DFT results

formula; system; theory; remark; ²⁷Al Fermi contact coupling A_iso [MHz]; ²⁷Al anisotropic hyperfine constant b (A∥ = a + 2b) [MHz]
α-alumina; Hf substituting for Al, charge 0, spin 1/2, about C3 symmetry, nucleus: Al with 6 O at 1.82 to 1.99 Å, 2.91 Å from the atom with the most spin, mean of 3 alike; DD-PBE0 on HSE06 geometries; the isotropic part lacks core polarization; 9.65; 0.49
wurtzite aluminum nitride; C substituting for N, charge +2, spin 1/2, about Cs symmetry, nucleus: Al with 3 N at 1.81 Å and 1 C at 2.00 Å, 2.0 Å from the atom with the most spin; r2SCAN on HSE06 geometries; "this charge is never the stable one; the ground state is unsure; the isotropic part lacks core polarization"; -12.5; 0.85